{"formula": "h-BN", "sg": "P63/mmc", "xc": "rev-vdW-DF2", "formation energy [eV/atom]": -1.36, "experiment": "formation enthalpy = -254.4 kJ/mol (hexagonal, 298 K)"}